Crystal  Space group  Theory  Result  experiment
tetragonal P<sub>2</sub>O<sub>5</sub>  P4<sub>1</sub>22  DFT-r2SCAN  ρ 2.84 g/cm^3; formation energy with respect to competing phases 117 meV/atom; cohesive energy 4.97 eV atom⁻¹  P2O5 (amorphous): density 2.387 g/cm³; P2O5 (phase not stated): cohesive energy 3385.8 kJ/mol (atomization enthalpy from thermochemical formation enthalpies)
tetragonal CaY<sub>4</sub>Ga<sub>3</sub>  I4/mcm  DFT-r2SCAN  ρ 4.82 g/cm^3; formation energy with respect to competing phases 16 meV/atom; cohesive energy 3.97 eV atom⁻¹; density of states at the Fermi level 0.45 per eV per atom  -
rhombohedral Cu<sub>7</sub>Be<sub>6</sub>  R-3m  DFT-r2SCAN  ρ 6.56 g/cm^3; formation energy with respect to competing phases 23 meV/atom; cohesive energy 3.93 eV atom⁻¹; density of states at the Fermi level 0.32 per eV per atom  -
tetragonal SmAgBi<sub>2</sub>  P4/nmm  DFT-r2SCAN  ρ 10.41 g/cm^3; formation energy with respect to competing phases 14 meV/atom; density of states at the Fermi level 0.36 per eV per atom  -
cubic HfZr<sub>3</sub>Mn<sub>4</sub>Fe<sub>16</sub>  P-43m  DFT-r2SCAN  ρ 7.90 g/cm^3; formation energy with respect to competing phases 4 meV/atom; cohesive energy 4.74 eV atom⁻¹; density of states at the Fermi level 0.86 per eV per atom  -
tetragonal Na<sub>4</sub>Ba<sub>4</sub>CaCd<sub>3</sub>Ga<sub>4</sub>Se<sub>16</sub>  I-4  DFT-r2SCAN  ρ 4.71 g/cm^3; cohesive energy 3.55 eV atom⁻¹  -
tetragonal CsCuF<sub>3</sub>  I4/mcm  r2SCAN+U  ρ 5.19 g/cm^3; formation energy with respect to competing phases 4 meV/atom  -
Sc2B2N  R-3m  DFT-r2SCAN  ρ 3.94 g/cm^3; cohesive energy 6.41 eV atom⁻¹; density of states at the Fermi level 0.239 per eV per atom  -
monoclinic BaCo<sub>2</sub>Mn<sub>2</sub>O<sub>8</sub>  C2/m  r2SCAN+U  ρ 4.69 g/cm^3; formation energy with respect to competing phases -16 meV/atom  -
orthorhombic Hf(CN<sub>2</sub>)<sub>2</sub>  Pnnm  r2SCAN+rVV10  ρ 4.18 g/cm^3; formation energy with respect to competing phases 88 meV/atom; cohesive energy 6.50 eV atom⁻¹  -
tetragonal SiTe<sub>2</sub>  I-42d  r2SCAN+rVV10  ρ 4.73 g/cm^3; formation energy with respect to competing phases 3 meV/atom; cohesive energy 3.35 eV atom⁻¹  SiTe2 (phase not stated): density 4.39 g/cm³
cubic LiH  Fm-3m  r2SCAN+rVV10  ρ 0.83 g/cm^3; formation energy with respect to competing phases -128 meV/atom; cohesive energy 2.46 eV atom⁻¹  density 0.8 g/cm³ (rock-salt), cohesive energy 467.56 kJ/mol (298.15 K, atomisation enthalpy at 298 K)
hexagonal KZnN  P6<sub>3</sub>/mmc  DFT-r2SCAN  ρ 4.00 g/cm^3; formation energy with respect to competing phases 116 meV/atom; cohesive energy 2.40 eV atom⁻¹  -
Hg2AsF6  P321  r2SCAN+rVV10  ρ 5.79 g/cm^3; formation energy with respect to competing phases 55 meV/atom; cohesive energy 2.97 eV atom⁻¹  -
tetragonal Sr<sub>2</sub>LaMgIr  P4/mmm  DFT-r2SCAN  ρ 5.05 g/cm^3; formation energy with respect to competing phases 100 meV/atom; cohesive energy 3.56 eV atom⁻¹; density of states at the Fermi level 0.62 per eV per atom  -
tetragonal AgAlTe<sub>2</sub>  P-4m2  r2SCAN+rVV10  ρ 5.36 g/cm^3; formation energy with respect to competing phases 30 meV/atom; cohesive energy 3.35 eV atom⁻¹  -
rhombohedral SnGeTe<sub>2</sub>  R3m  DFT-r2SCAN  ρ 6.08 g/cm^3; formation energy with respect to competing phases 32 meV/atom; cohesive energy 3.04 eV atom⁻¹  -
Tl2PdAs4Se6S2  P-1  r2SCAN+rVV10  ρ 5.74 g/cm^3; cohesive energy 3.16 eV atom⁻¹  -
hexagonal Ce<sub>2</sub>Ta<sub>3</sub>Nb<sub>3</sub>S<sub>12</sub>  P-62m  DFT-r2SCAN  ρ 5.93 g/cm^3; formation energy with respect to competing phases -3 meV/atom; cohesive energy 5.94 eV atom⁻¹  -
tetragonal Re<sub>2</sub>OsAl<sub>2</sub>  I4/mmm  DFT-r2SCAN  ρ 14.63 g/cm^3; formation energy with respect to competing phases 34 meV/atom; cohesive energy 6.43 eV atom⁻¹; density of states at the Fermi level 0.49 per eV per atom  -
HgCdBr4  R-3m  r2SCAN+rVV10  ρ 6.01 g/cm^3; formation energy with respect to competing phases 10 meV/atom; cohesive energy 2.12 eV atom⁻¹  -
tetragonal Nb<sub>2</sub>Mo<sub>2</sub>C<sub>3</sub>  I4/mmm  DFT-r2SCAN  ρ 8.24 g/cm^3; cohesive energy 7.09 eV atom⁻¹; density of states at the Fermi level 0.371 per eV per atom  -
tetragonal Rb<sub>2</sub>TiAl<sub>2</sub>P<sub>4</sub>  P4<sub>2</sub>/mcm  r2SCAN+rVV10  ρ 2.91 g/cm^3; formation energy with respect to competing phases 67 meV/atom; cohesive energy 3.92 eV atom⁻¹  -
tetragonal CrMn<sub>4</sub>Cu<sub>2</sub>Al<sub>5</sub>Si<sub>6</sub>  P4mm  DFT-r2SCAN  ρ 5.38 g/cm^3; formation energy with respect to competing phases 38 meV/atom; cohesive energy 4.15 eV atom⁻¹; density of states at the Fermi level 0.21 per eV per atom  -
hexagonal TiAg<sub>2</sub>  P6/mmm  optB86b-vdW  ρ 8.67 g/cm^3; formation energy with respect to competing phases 113 meV/atom; density of states at the Fermi level 0.84 per eV per atom  -
triclinic NiGa<sub>12</sub>O<sub>19</sub>  P1  DFT-r2SCAN  ρ 5.95 g/cm^3; formation energy with respect to competing phases 31 meV/atom; cohesive energy 4.90 eV atom⁻¹  -
tetragonal ZnPdO<sub>2</sub>  P4<sub>2</sub>/mmc  DFT-r2SCAN  ρ 6.92 g/cm^3; formation energy with respect to competing phases 60 meV/atom; cohesive energy 3.86 eV atom⁻¹  -
tetragonal Hf<sub>3</sub>Si<sub>2</sub>N<sub>3</sub>  I4/mmm  DFT-PBEsol  ρ 10.46 g/cm^3; formation energy with respect to competing phases 209 meV/atom; density of states at the Fermi level 0.15 per eV per atom  -
tetragonal Ca<sub>3</sub>Al<sub>2</sub>Ge<sub>3</sub>O<sub>12</sub>  I4<sub>1</sub>/acd  DFT-r2SCAN  ρ 4.37 g/cm^3; formation energy with respect to competing phases 50 meV/atom; cohesive energy 5.69 eV atom⁻¹  Ca3Al2Ge3O12 (garnet, Ia-3d): density 4.37 g/cm³ (powder, buoyancy in n-octane)
Pb3Se2S  P63/mmc  r2SCAN+rVV10  ρ 7.97 g/cm^3; formation energy with respect to competing phases 32 meV/atom; cohesive energy 3.60 eV atom⁻¹  -
RbLi₂I₂Br  Pmn2₁  r2SCAN+rVV10  ρ 3.33 g/cm^3; formation energy with respect to competing phases 50 meV/atom; cohesive energy 2.97 eV atom⁻¹  -
tetragonal BaCaSn<sub>6</sub>  P4/mmm  DFT (LDA)  ρ 6.95 g/cm^3; formation energy with respect to competing phases 39 meV/atom; density of states at the Fermi level 0.25 per eV per atom  -